Simulation summary

We ran r²SCAN + transition-state theory with r²SCAN vibrations on a Si monovacancy in rhombohedral CaSi2 (calcium disilicide) [R-3m] (remark: this method missed its lab check on diffusion in compounds; a lower path may exist; an unusually large prefactor, for which the harmonic approximation is untested) and found that its base-10 logarithm of the c-axis defect diffusivity in cm²/s at 300 °C is -43.8.
We ran PBEsol + transition-state theory with r²SCAN vibrations on an Al interstitial in hexagonal Al3Ir [P63/mmc] (remark: the same calculation in r2SCAN missed its lab check on diffusion in compounds; may depend on the cell's size; may not be converged with the cell's size; the crystal distorts easily, so it may depend on the cell; an unusually large prefactor, for which the harmonic approximation is untested) and found that its base-10 logarithm of the c-axis defect diffusivity in cm²/s at 300 °C is -10.3.
We ran RPBE + transition-state theory with r²SCAN vibrations on Al-Ti divacancy in Al2Ti [Cmmm] (with the a axis shorter than b) (remark: the same calculation in r2SCAN missed its lab check on diffusion in compounds; a lower path may exist) and found that its log10(D_defect,b / cm² s⁻¹) at 300 °C is -14.1.
When surface V_Hf on HfSi(110) (FeB prototype, Hf/Si termination) (ideal bulk termination) is calculated with PBEsol + transition-state theory with r²SCAN vibrations (remark: the same calculation in r2SCAN missed its lab check on pure metals' adatoms; a lower path may exist; another, rearranged cut of this plane is lower; this ideal face wouldn't be stable in equilibrium), the log10 of the defect diffusion coefficient in cm²/s at 300 °C perpendicular to [001] is -39.3.
We ran RPBE + transition-state theory with r²SCAN vibrations on an Al interstitial in orthorhombic Al6Re [Cmcm] (remark: the same calculation in r2SCAN missed its lab check on diffusion in compounds) and found that its log10 Dd ∥ a (defect diffusivity in cm²/s, T = 300 °C) is -7.0.
We ran PBEsol + transition-state theory with r²SCAN vibrations on the Lu monovacancy on C15 Al2Lu(100) with Lu termination (bulk-truncated surface, most stable termination) (remark: the same calculation in r2SCAN missed its lab check on pure metals' adatoms; a lower path may exist; this ideal face wouldn't be stable in equilibrium) and found that its log10 D_slow (defect diffusivity in cm²/s along the slower of two orthogonal surface axes, 300 °C) is -26.2.
We ran r²SCAN + transition-state theory with r²SCAN vibrations on a single aluminum atom adsorbed on the Al/Cu-terminated (20-1) facet of C2/m-structured CuAl (ideal cut, cell with β = 125°) (remark: this method missed its lab check on pure metals' adatoms; another, rearranged cut of this plane is lower; this ideal face wouldn't be stable in equilibrium) and found that its log10 of the defect diffusion coefficient in cm²/s at 300 °C perpendicular to [0-10] is -13.2.
We ran PBEsol + transition-state theory with r²SCAN vibrations on the Al vacancy on Al-terminated D513 Cu2Al3(0001) (ideal bulk termination) (remark: the same calculation in r2SCAN missed its lab check on pure metals' adatoms; another, rearranged cut of this plane is lower; this ideal face wouldn't be stable in equilibrium) and found that its log10[D_defect (cm²/s)] at T = 300 °C is -6.6, its log10 of the surface-layer thickness–diffusivity product for mass transport (δD, cm^3 s^-1), 100 °C, at exact stoichiometry is -35.4, its log10 of the surface-layer thickness–diffusivity product for mass transport (δD, cm^3 s^-1), 300 °C, at exact stoichiometry is -26.1 and its log10 of the surface-layer thickness–diffusivity product for mass transport (δD, cm^3 s^-1), 400 °C, at exact stoichiometry is -23.5.
When an Al monovacancy in trigonal Pd2Al3 [P-3m1] is calculated with PBEsol + transition-state theory with r²SCAN vibrations (remark: the same calculation in r2SCAN missed its lab check on diffusion in compounds), the base-10 logarithm of the c-axis defect diffusivity in cm²/s at 300 °C is -9.9.
We ran RPBE + transition-state theory with r²SCAN vibrations on a La interstitial in tetragonal LaSi2 (lanthanum disilicide) [I41/amd] (remark: the same calculation in r2SCAN missed its lab check on diffusion in compounds; its lowest form is La on Si's site plus Si interstitial; a lower path may exist) and found that its base-10 logarithm of the c-axis defect diffusivity in cm²/s at 300 °C is -13.7.
We ran PBEsol + transition-state theory with r²SCAN vibrations on the Pd vacancy on the Pd-terminated (10-11) surface of Fe2P-type Pd2Si (bulk-truncated surface, most stable termination) (remark: the same calculation in r2SCAN missed its lab check on pure metals' adatoms; the vibrations may not be converged with the k-points; a lower path may exist; the crystal distorts easily, so it may depend on the cell; may be far off, as the crystal is nearly unstable; the path runs obliquely to this direction) and found that its log10 D of the defect itself, not weighted by its concentration, in cm²/s at 300 °C along [010] is -17.6, its log10 of the mass-transfer surface diffusivity δs·Ds in cm^3/s along [010] at 100 °C, stoichiometric composition is -39.7, its log10 of the mass-transfer surface diffusivity δs·Ds in cm^3/s along [010] at 300 °C, stoichiometric composition is -29.1 and its log10 of the mass-transfer surface diffusivity δs·Ds in cm^3/s along [010] at 400 °C, stoichiometric composition is -26.2.
When a Ni monovacancy in orthorhombic Ni2Si (dinickel silicide) [Pnma] is calculated with r²SCAN + transition-state theory with r²SCAN vibrations (remark: this method missed its lab check on diffusion in compounds), the log10 Dd ∥ a (defect diffusivity in cm²/s, T = 300 °C) is -14.0.
We ran r²SCAN + transition-state theory with r²SCAN vibrations on complex of one Si atom on an Pd site and one Pd vacancy in orthorhombic PdSi (palladium monosilicide) [Pnma] (remark: this method missed its lab check on diffusion in compounds; a lower path may exist) and found that its log10(D_defect,b / cm² s⁻¹) at 300 °C is -14.6.
We ran RPBE + transition-state theory with r²SCAN vibrations on titanium–silicon divacancy in hexagonal Ti5Si3 (pentatitanium trisilicide) [P63/mcm] (remark: the same calculation in r2SCAN missed its lab check on diffusion in compounds; uses lower magnetic states in which it wasn't relaxed) and found that its base-10 logarithm of the c-axis defect diffusivity in cm²/s at 300 °C is -11.5.
We ran RPBE + transition-state theory with r²SCAN vibrations on the osmium adatom on the Al termination of CsCl-type OsAl(100) (bulk-truncated surface, most stable termination) (remark: the same calculation in r2SCAN missed its lab check on pure metals' adatoms; uses lower magnetic states in which it wasn't relaxed) and found that its log10[D_defect (cm²/s)] at T = 300 °C is -16.0, its log10 of the surface-layer thickness–diffusivity product for mass transport (δD, cm^3 s^-1), 100 °C, at exact stoichiometry is -53.6, its log10 of the surface-layer thickness–diffusivity product for mass transport (δD, cm^3 s^-1), 300 °C, at exact stoichiometry is -37.5 and its log10 of the surface-layer thickness–diffusivity product for mass transport (δD, cm^3 s^-1), 400 °C, at exact stoichiometry is -33.1.
We ran RPBE + transition-state theory with r²SCAN vibrations on calcium–silicon divacancy in orthorhombic CaSi (calcium monosilicide) [Cmcm] (remark: the same calculation in r2SCAN missed its lab check on diffusion in compounds; a lower path may exist; uses lower magnetic states in which it wasn't relaxed) and found that its log10(D_defect,b / cm² s⁻¹) at 300 °C is -19.5.
When a Ti interstitial in orthorhombic TiSi2 (titanium disilicide) [Fddd] (a shortest, b intermediate, c longest) is calculated with r²SCAN + transition-state theory with r²SCAN vibrations (remark: this method missed its lab check on diffusion in compounds), the log10 Dd ∥ a (defect diffusivity in cm²/s, T = 300 °C) is -10.8.
When the Al adatom on Al-terminated L12 Al3Zr(110) (bulk-truncated surface, most stable termination) is calculated with PBEsol + transition-state theory with r²SCAN vibrations (remark: the same calculation in r2SCAN missed its lab check on pure metals' adatoms), the log10 D of the defect itself, not weighted by its concentration, in cm²/s at 300 °C along [001] is -9.0, the log10 of the mass-transfer surface diffusivity δs·Ds in cm^3/s along [001] at 100 °C, stoichiometric composition is -26.4, the log10 of the mass-transfer surface diffusivity δs·Ds in cm^3/s along [001] at 300 °C, stoichiometric composition is -20.6 and the log10 of the mass-transfer surface diffusivity δs·Ds in cm^3/s along [001] at 400 °C, stoichiometric composition is -19.0.
When the Ni adatom on Si-terminated MnP-type NiSi(011) (ideal cut, lowest-energy termination) is calculated with RPBE + transition-state theory with r²SCAN vibrations (remark: the same calculation in r2SCAN missed its lab check on pure metals' adatoms), the log10 of the defect diffusion coefficient in cm²/s at 300 °C perpendicular to [100] is -7.3, the base-10 logarithm of the surface mass-transport coefficient δD in cm³ s⁻¹ across [100] at 100 °C, stoichiometric material is -31.4, the base-10 logarithm of the surface mass-transport coefficient δD in cm³ s⁻¹ across [100] at 300 °C, stoichiometric material is -24.0 and the base-10 logarithm of the surface mass-transport coefficient δD in cm³ s⁻¹ across [100] at 400 °C, stoichiometric material is -22.0.
We ran r²SCAN + transition-state theory with r²SCAN vibrations on complex of one Si atom on an Zr site and one Zr vacancy in tetragonal Zr2Si (dizirconium silicide) [I4/mcm] (remark: this method missed its lab check on diffusion in compounds; its lowest form is Si vacancy plus 2 × Si on Zr's site; a lower path may exist; uses lower magnetic states in which it wasn't relaxed) and found that its base-10 logarithm of the c-axis defect diffusivity in cm²/s at 300 °C is -16.5.
We ran PBEsol + transition-state theory with r²SCAN vibrations on interstitial Al in Al3Y [P63/mmc] (remark: the same calculation in r2SCAN missed its lab check on diffusion in compounds) and found that its base-10 logarithm of the c-axis defect diffusivity in cm²/s at 300 °C is -5.1.
We ran r²SCAN + transition-state theory with r²SCAN vibrations on a Ni monovacancy in orthorhombic Al3Ni [Pnma] (remark: this method missed its lab check on diffusion in compounds) and found that its log10(D_defect,b / cm² s⁻¹) at 300 °C is -21.7.
We ran r²SCAN + transition-state theory with r²SCAN vibrations on the Al adatom on a D0_22-structured Al3Nb(110) slab terminated by Al atoms (bulk-truncated surface, most stable termination) (remark: this method missed its lab check on pure metals' adatoms) and found that its log10 of the defect diffusion coefficient in cm²/s at 300 °C perpendicular to [-110] is -11.0, its base-10 logarithm of the surface mass-transport coefficient δD in cm³ s⁻¹ across [-110] at 100 °C, stoichiometric material is -31.8, its base-10 logarithm of the surface mass-transport coefficient δD in cm³ s⁻¹ across [-110] at 300 °C, stoichiometric material is -23.7 and its base-10 logarithm of the surface mass-transport coefficient δD in cm³ s⁻¹ across [-110] at 400 °C, stoichiometric material is -21.5.
We ran PBEsol + transition-state theory with r²SCAN vibrations on the Ca adatom on the Al-terminated (101) surface of I4/mmm Al4Ca (bulk-truncated surface, most stable termination) (remark: the same calculation in r2SCAN missed its lab check on pure metals' adatoms; a lower path may exist; this ideal face wouldn't be stable in equilibrium) and found that its log10 D of the defect itself, not weighted by its concentration, in cm²/s at 300 °C along [010] is -13.8.
When complex of one Re atom on an Al site and one Al vacancy in tetragonal Re2Al [I4/mmm] is calculated with RPBE + transition-state theory with r²SCAN vibrations (remark: the same calculation in r2SCAN missed its lab check on diffusion in compounds; an unusually large prefactor, for which the harmonic approximation is untested), the base-10 logarithm of the c-axis defect diffusivity in cm²/s at 300 °C is -36.4.
We ran RPBE + transition-state theory with r²SCAN vibrations on interstitial W in W5Si3 [I4/mcm] (remark: the same calculation in r2SCAN missed its lab check on diffusion in compounds; its lowest form is W on Si's site plus Si interstitial; a lower path may exist) and found that its log10 of the defect diffusivity in the basal plane in cm²/s at 300 °C is -19.6.
When the Si vacancy in the terminating Si layer of B20 RhSi(110) (bulk-truncated surface, most stable termination) is calculated with PBEsol + transition-state theory with r²SCAN vibrations (remark: the same calculation in r2SCAN missed its lab check on pure metals' adatoms; a lower path may exist), the log10 of the defect diffusion coefficient in cm²/s at 300 °C perpendicular to [001] is -21.4, the base-10 logarithm of the surface mass-transport coefficient δD in cm³ s⁻¹ across [001] at 100 °C, stoichiometric material is -49.6, the base-10 logarithm of the surface mass-transport coefficient δD in cm³ s⁻¹ across [001] at 300 °C, stoichiometric material is -35.9 and the base-10 logarithm of the surface mass-transport coefficient δD in cm³ s⁻¹ across [001] at 400 °C, stoichiometric material is -32.1.
We ran r²SCAN + transition-state theory with r²SCAN vibrations on the Au vacancy on Au-terminated fluorite AuAl2(100) (bulk-truncated surface, most stable termination) (remark: this method missed its lab check on pure metals' adatoms; its lowest form is 2 × Au vacancy plus Au on Al's site plus Al adatom; a lower path may exist; this ideal face wouldn't be stable in equilibrium) and found that its log10[D_defect (cm²/s)] at T = 300 °C is -10.8, its log10 of the surface-layer thickness–diffusivity product for mass transport (δD, cm^3 s^-1), 100 °C, at exact stoichiometry is -21.6, its log10 of the surface-layer thickness–diffusivity product for mass transport (δD, cm^3 s^-1), 300 °C, at exact stoichiometry is -16.9 and its log10 of the surface-layer thickness–diffusivity product for mass transport (δD, cm^3 s^-1), 400 °C, at exact stoichiometry is -15.6.
When a single Ru adatom on the hcp Ru (0001) surface (ideal bulk termination) is calculated with r²SCAN + transition-state theory with r²SCAN vibrations (remark: this method missed its lab check; uses lower magnetic states in which it wasn't relaxed), the log10[D_defect (cm²/s)] at T = 300 °C is -7.1, the log10 of the surface diffusivity δD_s in cm³/s at 100 °C is -35.5, the log10 of the surface diffusivity δD_s in cm³/s at 300 °C is -26.6 and the log10 of the surface diffusivity δD_s in cm³/s at 400 °C is -24.2.
When the Ta adatom on Al/Ta-terminated D022 Al3Ta(112) (ideal cut) is calculated with PBEsol + transition-state theory with r²SCAN vibrations (remark: the same calculation in r2SCAN missed its lab check on pure metals' adatoms; its lowest form is Ta on Al's site plus Al adatom; a lower path may exist), the log10 D of the defect itself, not weighted by its concentration, in cm²/s at 300 °C along [11-1] is -21.1, the log10 of the mass-transfer surface diffusivity δs·Ds in cm^3/s along [11-1] at 100 °C, stoichiometric composition is -60.7, the log10 of the mass-transfer surface diffusivity δs·Ds in cm^3/s along [11-1] at 300 °C, stoichiometric composition is -42.7 and the log10 of the mass-transfer surface diffusivity δs·Ds in cm^3/s along [11-1] at 400 °C, stoichiometric composition is -37.7.
When the Al adatom on Ca-terminated C15 Al2Ca(311) (ideal cut, lowest-energy termination) is calculated with r²SCAN + transition-state theory with r²SCAN vibrations (remark: this method missed its lab check on pure metals' adatoms; this ideal face wouldn't be stable in equilibrium), the log10 D of the defect itself, not weighted by its concentration, in cm²/s at 300 °C along [0-11] is -9.0.
We ran r²SCAN + transition-state theory with r²SCAN vibrations on an Al interstitial in tetragonal CuAl2 (copper dialuminide) [I4/mcm] (remark: this method missed its lab check on diffusion in compounds; its lowest form is Al on Cu's site plus Cu interstitial) and found that its base-10 logarithm of the c-axis defect diffusivity in cm²/s at 300 °C is -11.4.